When the reaction CH2OH* → HCHO* + H* on Si-terminated tetragonal WSi2(112) is calculated with RPBE//rev-vdW-DF2, the activation barrier from the adsorbed reactant is 1.02 eV. We ran r2SCAN+rVV10 on the band of the antisymmetric deformation of CH3 bonded to C (12 modes per cell) at the reacting site after the step O-H* + Mo(NtBu)2(NMe2)2 → O-Mo(NtBu)2(NMe2)* + HNMe2 on α-cristobalite SiO2(101) with 4.9 single silanols per nm² (1.6 nm² cell) (remark: such values missed their lab check in r2SCAN+rVV10; the product may have lower forms) and found that its harmonic wavenumber (intensity-weighted mean) is 1485 cm-1 and its harmonic wavenumber with D in place of H is 1064 cm-1.